With HSE06, we obtain for the monoclinic cesium tetrafluoroantimonate(100) surface [C2] (15.1-Å-thick slab) a surface formation energy of 0.09 J/m2.

Calculations on triclinic ordered Cd0.5Mg0.375Zn0.125O [P1] with r2SCAN yield a ΔE_mix vs. Cm CdZnO2 and Cm CdMgO2 of -0.783 meV per atom.

Calculations on the (001) surface of LuNbO4 [C2/m] (6.7 Å film) with vdW-DF-cx yield an ionization potential (IP) of 6.88 eV.

With HISS, we obtain for HfZr3GaSi [C2] a computed bandgap energy of 0.00 eV.

Calculations on a Mg dopant on an In site in tetragonal Sr2Au4InSn3 [P-4m2] (1-in-4 replacement) with HSE06 yield a DOS within ~0.4 eV of EF of 0.334 states/eV per atom.

With HSE06, we obtain for a Ni dopant on a Pt site (next to 8 Co, 2 Nb and 2 Ti) in monoclinic Ti2NbCo6Pt3 [Pm] (1-in-6 replacement) a DOS within ~0.4 eV of EF of 0.285 states/eV per atom, a spin polarization around the Fermi energy of -28.49 %, a total magnetization of the cell of 9.367 μ_B and a max. atomic spin moment ms of 1.903 μ_B.

With r2SCAN, we obtain for the (100) surface of Ta2Au [Fmmm] (9.1 Å film) a DOS within ~0.2 eV of EF of 0.878 states/eV per atom.

Calculations on trigonal ScNiAl [P31m] with r2SCAN yield a unit-cell parameter a of 6.880 Å and a c lattice constant of 3.450 Å.

Calculations on an Al dopant on a Sn site in tetragonal TiV5Sn2 [P-4m2] (1-in-8 replacement) with PBEsol yield a DOS within ~0.4 eV of EF of 1.376 states/eV per atom.

Calculations on Y2Si3Ge3 [C2/m] with WC yield a DOS within ~0.4 eV of EF of 0.352 states/eV per atom.

With DD-RSH-CAM, we obtain for a Zn dopant on a Mo site in trigonal zirconium(IV) molybdate [P-3m1] (16.7% Zn doping) (remark: doubtful) a computed largest gap near EF of 3.212 eV.

With PBEsol+DMFT, we obtain for NbPdZn2 [P4/mmm] a max. long-lived d moment (PM state) of 0.096 μ_B, a maximum short-time (τ = 0) d-shell moment of 1.778 μ_B and a m*/m_band of 1.088.

With PET-MAD-S 1.6 (machine-learned potential), we obtain for Zr3Se4 [C2/m] (remark: without LO-TO splitting) an ω_max(Γ) of 257 cm^-1.

With PBEsol, we obtain for a Fe dopant on a Cr site in tetragonal CrMnPd6 [P4/mmm] (1-in-4 replacement) a substitution energy E_sub of -0.20 eV.

Calculations on the neutral C vacancy (site 4 of 4) in monoclinic Hf5Ti2C7 [C2/m] (42 atoms/cell) with r2SCAN yield a DOS within ~0.4 eV of EF of 0.159 states/eV per atom.

Calculations on the neutral Ga vacancy (9-fold site) in trigonal Sc3IrGa5 [P31m] (27-atom simulation cell, with respect to the elemental phases) with HSE06 (remark: doubtful: it includes the strain energy of another functional's geometry) yield a formation energy E_f of 2.09 eV.